Q: What does HSE06 give for KCo2PdBr8 (space group P-1, no. 2)?
A: The calculated band gap is 1.03 eV.